Computed values

compound; system; functional; remark; initial-state Zn 1s binding-energy shift (relative to its element's mean in the defect-free film) [eV]; initial-state Zn 1s binding-energy shift (relative to the same atom without the defect) [eV]
low-density a-InGaZnO4 (ρ = 4.75 g/cm³); "Zn atom (bonded to 4 O; to 5 O without the defect; 2.59 Å from the defect) at an O vacancy holding one H (charge -1; as H on metal; the missing O was bonded to 2 In, 1 Ga and 1 Zn; nearest metals Ga at 1.7 Å, Zn at 2.6 Å, In at 2.6 Å, In at 3.0 Å and Zn at 3.4 Å)"; DFT (r2SCAN); "not checked against measurements; a learned potential made the glass; it may ionize in a larger cell; metals trap two of the electrons, and in HSE06 such forms are almost never as stable as charge +1; includes a lasting rearrangement of the glass; without the cell's charged background, about 0.2 eV higher per unit of positive charge; with the core hole its sign may differ"; 0.47; 0.21